Computed values

* bare a-HfO2, reaction MoO2Cl2 → MoO2Cl* + Cl* at a full inhibitor layer of aniline (bound by aniline → C6H6N* + H*; 1.7 per nm²), less one molecule per cell,, 1.19 nm² supercell: HSE06-D3(BJ)//r²SCAN+rVV10 (remark: not checked against measurements; one patch of a glass that a learned potential made; the reference layer relaxed to a lower form) energy of the adsorbed products relative to the separated reactants -3.01 eV